First-principles data

Within HSE06 hybrid DFT, Sr2BiFeO5 (Cmc21) is found to have a computed E_g (direct) of 3.48 eV and a computed E_gap with SO coupling of 3.34 eV. Within r2SCAN meta-GGA, CoHf3Se6 (R-3) is found to have a DOS at E_F of 0.35 per eV per atom.